HSE06 on r2SCAN geometries run on amorphous In-Zn oxide (In:Zn = 1:1), O atom (bonded to 1 In and 3 Zn at 1.94 to 2.29 Å), defect-free, quenched sample 1 (remark: such values missed their lab check; a learned potential made the glass) finished: quadrupole coupling C_Q of ¹⁷O = -2.22 MHz
ωB97M(2)//PBE0-D3(BJ) run on gaseous CoCl2, N2 bath gas at 100 Pa, reactant at 10 Pa (remark: not checked against measurements; a ground state's spin is unsure) finished: log10 of the equilibrium fraction of formula units that are monomers (100 °C) = -3.3, log10 of the equilibrium fraction of formula units that are monomers (200 °C) = -1.4, log10 of the equilibrium fraction of formula units that are monomers (300 °C) = -0.2, log10 of the equilibrium fraction of formula units that are monomers (400 °C) = 0.0
optB86b-vdW run on stack of two antiparallel ZrSe2 monolayers slipping from the AbC AcB to the AbC BaC stacking sequence, P = 2 GPa along the layer normal, ABC notation starting at the bottom, uppercase for anion sites (remark: not checked against measurements) finished: lattice constant (fixed at the lone layer's) = 3.763 Å, change in the electrostatic potential step (vacuum above minus below) = -208.1 mV, switchable 2D polarization (half the magnitude of the change in the vertical dipole per area) = 0.921 pC/m, 2D elastic constant C11 of one layer = 67.9 N/m, 2D elastic constant C12 of one layer = 13.0 N/m
RPBE on rescaled r2SCAN geometries run on cubic tantalum (Im-3m), freestanding 1.82 nm (100) film, 11 monolayers, 300 K, transport along [001] (remark: not checked against measurements) finished: ballistic conductance per width = 28.4 G₀/nm, ballistic conductance per cross-sectional area = 1.20 ×10¹⁵ S/m², ratio to the bulk's ballistic conductance per area = 0.687, ratio to the bulk's conductivity (at the same constant relaxation time) = 0.565
PBEsol run on a single Pd adatom on one layer of pseudomorphic Pd on Cu(111) (remark: the same calculation in r2SCAN+rVV10 missed its lab check on metal adatoms; the adatom is metastable, as it's lower once it enters or rearranges the surface; the added element's arrangement is assumed) finished: adsorption energy from the free atom (negative if bound) = -3.032 eV
RPBE//r2SCAN+rVV10 run on AgCl bulk phase (Fm-3m), etch reaction AgCl(s) + Hacac(g) → Ag(acac)(g) + HCl(g) (remark: only r2SCAN+rVV10 has a lab check's verdict) finished: overall reaction energy per atom removed = 1.86 eV
PBEsol + Landauer transport run on Al at the coherent Σ3 (112)[1-10] twin STGB of Mo (bcc), sitting substitutionally on Mo positions, solute excess counted as 2.74 solute atoms per nm² (remark: the same calculation in r2SCAN missed its lab check on pure metals' clean boundaries; the solute hardly binds there; the solute's site lies off the boundary plane; may not be converged) finished: specific resistance added to the clean boundary's = 0.198 fΩ m², specific resistance = 0.846 fΩ m², mean electron reflection probability = 51.2 %, Landauer conductance per area = 0.6047 ×10¹⁵ S/m²
vdW-DF2 run on butanal adsorbed on bare Ru(0001), adsorbed as the whole molecule, 0.99 per square nanometre (remark: the same calculation in r2SCAN+rVV10 missed its lab check) finished: adsorption energy (negative if bound) = -0.67 eV
r2SCAN run on w-GaN:Er with Er at 25% of cation sites, fully relaxed, single Ga36Er12N48 SQS, single domain (remark: the same calculation in r2SCAN+rVV10 missed its lab check) finished: piezoelectric constant d33 = 9.8 pm/V, piezoelectric constant d31 = -4.3 pm/V, piezoelectric constant d15 = -4.1 pm/V, piezoelectric constant d33,f of a clamped film (along c) = 5.93 pm/V
scalar-relativistic r2SCAN run on isolated Sn⁰–Pt⁰ atom pair, sign convention: + for a positive Pt end, state: lowest found finished: dipole moment (0.9 Å apart) = -1.25 D, dipole moment (1 Å apart) = -0.69 D, dipole moment (1.1 Å apart) = -0.53 D, dipole moment (1.2 Å apart) = -0.21 D, dipole moment (1.3 Å apart) = -0.18 D, dipole moment (1.4 Å apart) = -1.19 D
HISS run on O-vacancy defect near the interface of an amorphous Al2O3 film on amorphous InGa3Zn2O8, d = 0.8 Å from interface 2 into a-InGa3Zn2O8, first shell 1 Al / 2 Ga, EF = EV (a-InGa3Zn2O8), μ ref. O2 molecule (remark: one site in one model; not checked against measurements) finished: formation energy (charge 0) = 5.33 eV
r2SCAN-D4//ωB97X-D3(BJ) run on the gas-phase dissociative electron attachment e⁻ + CoCl(OH) → CoCl⁻ + OH (remark: not checked against measurements) finished: thermochemical threshold energy at 0 K = 2.60 eV